Simulation summary

Hf7V (space group P-6m2, #187); PET-OMat-S (machine-learned potential); lowest optical phonon frequency at Γ (imaginary shown as negative): 30.61 1/cm
CrCoB2 (space group Pmn21, #31); SevenNet-l3i5 (machine-learned potential); lowest optical phonon frequency at Γ (imaginary shown as negative): 155.0 1/cm
CdI2-type MgI2 (space group P-3m1), +0.8% biaxial strain in the (0001) plane; optB88-vdW; lowest optical phonon frequency at Γ (imaginary shown as negative): 67.02 1/cm
Fe2PdNiB4 (space group Pm); MACE-MPA-0 (machine-learned potential); lowest optical phonon frequency at Γ (imaginary shown as negative): 134.7 1/cm
alpha-Si3N4 (space group P31c, #159); PBEsol; lowest optical phonon frequency at Γ (imaginary shown as negative): 191.2 1/cm; mean electronic dielectric constant ε∞: 4.320; directionally averaged long-wavelength refractive index: 2.079; optical anisotropy Δn (ne − no): -0.015 [measured: refractive index 2.1 (α, single crystal); Si3N4 (phase not stated): electronic permittivity 4]
Hf4ZrSe10 (space group P-3m1, #164); MACE-MPA-0+D3(BJ) (machine-learned potential); lowest optical phonon frequency at Γ (imaginary shown as negative): 13.12 1/cm
Hf2WC3 (space group I4/mmm, #139); MACE-MPA-0 (machine-learned potential); lowest optical phonon frequency at Γ (imaginary shown as negative): 105.7 1/cm
Sc4AlN5 (space group Immm, #71); PBEsol; lowest optical phonon frequency at Γ (imaginary shown as negative): 99.75 1/cm
HfPN3 (space group Amm2); AM05; lowest optical phonon frequency at Γ (imaginary shown as negative): 83.22 1/cm
GeSiS4 (space group P-4m2, #115); LDA; lowest optical phonon frequency at Γ (imaginary shown as negative): 45.05 1/cm
In2GaPSb2 (space group P3m1, #156); PET-OMat-S (machine-learned potential); lowest optical phonon frequency at Γ (imaginary shown as negative): 30.96 1/cm
GaInO3 (space group P63/mmc); PBE; lowest optical phonon frequency at Γ (imaginary shown as negative): 80.55 1/cm; mean electronic dielectric constant ε∞: 4.657; directionally averaged long-wavelength refractive index: 2.158
CdSiAs2 (space group I-42d, #122), in the unit cell of ZnSiAs2; PBEsol; lowest optical phonon frequency at Γ (imaginary shown as negative): 14.73 1/cm
RuSe2 (space group Pnnm, #58), -0.8% [010] uniaxial strain; PBEsol; lowest optical phonon frequency at Γ (imaginary shown as negative): 125.6 1/cm
ZnSnAs2 (space group P-4m2, #115); PET-OMat-S (machine-learned potential); lowest optical phonon frequency at Γ (imaginary shown as negative): 60.18 1/cm
In5PAs4 (space group I-4), +1% biaxial strain in the (001) plane; GFN1-xTB (tight binding); lowest optical phonon frequency at Γ (imaginary shown as negative): 41.23 1/cm
In2Ga5N2Sb5 (space group Cm, #8); PET-OMAD-S (machine-learned potential) (remark: doubtful: it relaxed to a cell whose proportions differ from the given one's by over 8%); lowest optical phonon frequency at Γ (imaginary shown as negative): 18.13 1/cm
wurtzite AlAs; GFN1-xTB (tight binding); lowest optical phonon frequency at Γ (imaginary shown as negative): 38.22 1/cm
cubic perovskite BaSnO3; rSCAN; lowest optical phonon frequency at Γ (imaginary shown as negative): 136.3 1/cm
YHF (space group F-43m), on the lattice of ScHF; PBE; lowest optical phonon frequency at Γ (imaginary shown as negative): 405.8 1/cm
alpha-Zr, +1% strain along [0001], no Poisson relaxation; PBE; lowest optical phonon frequency at Γ (imaginary shown as negative): 75.72 1/cm
SrPbF4 (space group R-3m); SevenNet-l3i5 (machine-learned potential); lowest optical phonon frequency at Γ (imaginary shown as negative): 63.72 1/cm
cubic Na3SbSe4 (space group I-43m), +1% biaxial strain in the (001) plane; MACE-MPA-0 (machine-learned potential); lowest optical phonon frequency at Γ (imaginary shown as negative): 49.16 1/cm
TaNbN2 (space group P-6m2, #187); r²SCAN+D3(BJ)-ATM; lowest optical phonon frequency at Γ (imaginary shown as negative): 151.4 1/cm
Lu (space group P63/mmc, #194); PBE; lowest optical phonon frequency at Γ (imaginary shown as negative): 69.36 1/cm
tetragonal perovskite BaTiO3, (001) plane strained biaxially by +1%; PBEsol; lowest optical phonon frequency at Γ (imaginary shown as negative): -185.0 1/cm; mean electronic dielectric constant ε∞: 6.410; directionally averaged long-wavelength refractive index: 2.532; optical anisotropy Δn (ne − no): -0.095 [measured: unstrained BaTiO3 (P4mm): electronic permittivity 5.76 (square of refractive index), refractive index 2.4 (average); unstrained BaTiO3 (tetragonal, P4mm): size of the birefringence 0.055 (single crystal, 298 K, negative, n_c - n_a = -0.055)]
BiSb3S2Te4 (space group R3m, #160); PET-OMat-S+D3(BJ) (machine-learned potential); lowest optical phonon frequency at Γ (imaginary shown as negative): 14.43 1/cm
4H-Ge; LDA; lowest optical phonon frequency at Γ (imaginary shown as negative): 47.62 1/cm
MnCo2 (space group P-3m1, #164), under an applied pressure of 2.5 GPa; LDA; lowest optical phonon frequency at Γ (imaginary shown as negative): 135.4 1/cm
Ag2PbHfS4 (space group C2/m, #12); PET-OMat-S (machine-learned potential); lowest optical phonon frequency at Γ (imaginary shown as negative): 34.33 1/cm
HfMoTiO6 (space group P3m1, #156); MACE-MPA-0 (machine-learned potential); lowest optical phonon frequency at Γ (imaginary shown as negative): -50.94 1/cm
MoC2 (space group I4/mmm, #139); PBEsol; lowest optical phonon frequency at Γ (imaginary shown as negative): 131.8 1/cm